Calculated properties

| Crystal | Case | Method | Remark | Result |
|---|---|---|---|---|
| bare (0001)-oriented Ru | band of the skeletal bend at CH bonded to two C and Ru (mixed with the Ru-C stretch of CH bonded to two C and Ru; the lower in wavenumber of 2 such; 2 modes per cell) at the reacting site before the step C5H5* + H* → CpH (earlier: CpH dissociates at a bond to H), A_cell = 1.0 nm² | r2SCAN+rVV10 | not checked against measurements | IR intensity per cell from the dynamic dipole normal to the surface 0.1 km/mol |
| isolated slab with 6 metal-atom layers built from bulk P21/c ZrO2 in the (010) orientation | top and bottom surfaces each with 1 × (3 O exchanged for 2 N) per 27 Å² cell | r2SCAN+rVV10 | not checked against measurements | interlayer relaxation between cation layers 1 and 2 relative to the bulk (numbered from the surface, averaged over both faces) -17.3 %; interlayer relaxation between cation layers 2 and 3 relative to the bulk (numbered from the surface, averaged over both faces) 0.5 %; interlayer relaxation between cation layers 3 and 4 relative to the bulk (numbered from the surface, averaged over both faces) -0.2 % |
| Si vacancy near the interface of SiO2 on the (1-100) face of 4H-SiC | 4-fold C-coordinated site in 4H-SiC, 5.6 Å away from interface 2 | DFT-HSE06 | one site in one model; a metastable level; the defect moves or rebonds away from this site; this method missed its lab check | E_vert(+1 → 0) − E_V in 4H-SiC 2.62 eV; reorganisation energy released in charge state 0 after vertical charge transition from +1 0.54 eV; E_vert(0 → +1) − E_V in 4H-SiC 1.51 eV; reorganisation energy released in charge state +1 after vertical charge transition from 0 0.57 eV; ΔQ (+1/0) 2.0 amu^½ Å |
| lone H ad-atom on Ti(0001) | - | transition-state theory on r2SCAN+rVV10 with PBEsol's prefactor | this method missed its lab check on barriers | jump rate per path along the easiest diffusion direction at 25 °C 3.1e+08 s⁻¹; jump rate per path along the easiest diffusion direction at 100 °C 2.8e+09 s⁻¹; jump rate per path along the easiest diffusion direction at 250 °C 3.5e+10 s⁻¹; jump rate per path along the easiest diffusion direction at 400 °C 1.4e+11 s⁻¹ |
| breakup of surface-bound Mo(C6H6) into surface-bound Mo and C6H6 fragments on (321)-oriented molybdenum predosed with oxygen to a surface density of 16.2 atoms/nm² | lateral cell area: 1.11 nm² | harmonic transition-state theory on rev-vdW-DF2 | this method missed its lab check on clean surfaces' barriers; an adsorbed state may be short-lived; the surface itself rearranges; the layer rearranges into a higher form than its reference, and a lower one may exist; a lower path may have been missed; only an estimate, as no saddle converged | lg(k_fwd/s⁻¹) at 200 °C -6.7; lg(k_fwd/s⁻¹) at 300 °C -3.2; lg(k_fwd/s⁻¹) at 400 °C -0.8 |
| gas-phase oxidative addition RhCp(CO) + H2S → RhHCp(SH)(CO) | - | PBE0-D3(BJ)//ωB97X-D3(BJ) | the same calculation in ωB97M-V missed its lab check on transition metals' reaction enthalpies | ΔH_rxn at 298 K -154.5 kJ mol⁻¹ |
| transition state of the gas-phase protolysis NiH(tmeda)Cl + H2 → NiH2(tmeda) + HCl | singlet path; tmeda: tetramethylethylenediamine | ωB97X-D3(BJ) | - | r_H–Cl (forming bond) 1.56 Å; MBO(H···Cl) for the bond being formed 0.49 |
| formation of CH2OH* and H* from CH3OH* on the Ir(111) slab with EtCp preadsorbed at a surface density of 1.9 nm⁻² | lateral cell area: 1.61 nm² | r2SCAN+rVV10//rev-vdW-DF2 | the same calculation in rev-vdW-DF2 missed its lab check on clean surfaces' barriers; it binds differently on the clean surface; the clean surface's cell may differ in width | ΔE_a,app (covered − clean), with gas-phase reference states 0.16 eV |
| Mn replacing Ti at the (113) twin boundary of C54-type TiSi2 | 1.4 solute atoms nm⁻², cell setting with a shortest and c longest | r2SCAN + Landauer transport | this method missed its lab check on pure metals' clean boundaries; what a magnetic solute adds depends strongly on the functional; the functionals differ on the solute's moment; may not be converged | spin-up resistance-area product 3.79 fΩ m²; spin-down channel area-specific resistance 3.55 fΩ m² |
| polar Pca2₁ phase of HfO2 with 6.25 cat.% Y and 3.12 cat.% Mo | unstressed, one Hf29Y2MoO64 SQS, uniform polarization inversion, polar → tetragonal → reversed polar | r2SCAN+rVV10 | - | mean anion–cation relative displacement 0.567 Å; average effective charge carried by an anion during switching -1.95 e |
| inward migration of nitrogen at the Si/Ti-terminated (0001) surface of Ti5Si3 | 2.1 nitrogen atoms nm⁻², surface to subsurface (depth ≤ 2.15 Å), most stable site in each region | rev-vdW-DF2 | not checked against measurements | overall energy barrier without zero-point correction 0.39 eV; ZPE correction to E_a -0.01 eV; frequency factor at 300 °C 5.8e+12 s⁻¹ |
| CsCl-type NiAl Σ3 (111)[1-10] symmetric tilt boundary with Ta replacing Ni | segregant areal density 3.52 nm^-2 | PBEsol + Landauer transport | the same calculation in r2SCAN missed its lab check on pure metals' clean boundaries; the solute changed the boundary's structure; may not be converged | segregation-induced change in GB specific resistance 0.799 fΩ m²; RA product 1.48 fΩ m²; average probability of electron reflection 61.6 %; Landauer conductance per unit area 0.4165 ×10¹⁵ S/m² |